DFT results

With HSE06, we obtain for stannite Cu2HgGeS4 (space group I-42m) a net moment of 0.0 μB/atom.